{"formula": "transition state for gas-phase oxidative addition of NH3 to Ir(CH2CHCH2)(CO)2 to give IrH(CH2CHCH2)(NH2)(CO)2", "case": "via the spin-singlet route", "xc": "ωB97X-D3(BJ)", "imaginary frequency ν‡ (absolute value) [1/cm]": 1217, "net Hirshfeld charge on the first reactant moiety [e]": 0.05}